Computed values

## Cd3Au2Zn intermetallic (space group P4/mmm)
HSE06 results
calculated band-gap energy: 0.00 eV

## Be2Zn3S3Se2 (space group R3m)
r²SCAN results
remark: without LO-TO splitting
highest-frequency Γ mode without LO–TO splitting: 600 1/cm